When VWSe$_{2}$S$_{2}$ (space group P$\bar{6}$m2) is calculated with r²SCAN+rVV10 (remark: the magnetic order is undecided), the total magnetic moment per atom is 0.2 Bohr magnetons per atom.